Simulation summary

Compound, Symmetry, Method, Stiffness matrix element C44 [GPa], Stiffness matrix element C55 [GPa], Stiffness matrix element C66 [GPa]
AgZr2C, Cmcm, r2SCAN, 46.0, 77.7, 34.7